Within r²SCAN+rVV10, CHF3 on the clean Ti-terminated TiN(111) surface (adsorbed as the whole molecule, 1.08 per square nanometre) (remark: the slab's magnetism is unchecked; the slab's magnetism is probably much exaggerated) is found to have an E_def,surf of 0.03 eV, a ΔE_def of the adsorbate of 0.05 eV, an E_int between the deformed adsorbate and surface of -0.34 eV, a non-local van der Waals contribution to the adsorption energy of -0.17 eV, a ΔZPVE upon adsorption of 0.01 eV and a maximum harmonic frequency of the adsorbate of 3080 1/cm.
Within r²SCAN+rVV10, ZnEt2 adsorbed on GaN(10-10), with one OH on each top Ga and one H on each top N (coverage 1.01 per nm², intact) is found to have an E_def,surf of 0.38 eV, a ΔE_def of the adsorbate of 0.26 eV, an E_int between the deformed adsorbate and surface of -1.65 eV and a non-local van der Waals contribution to the adsorption energy of -0.45 eV.